BiSbTe2Se, neutral Se-on-Sb antisite (SeSb) (next to 1 Se and 5 Te) in a sheet, supercell of 20 atoms | r2SCAN meta-GGA (remark: doubtful) | E_vac − EF 5.3 eV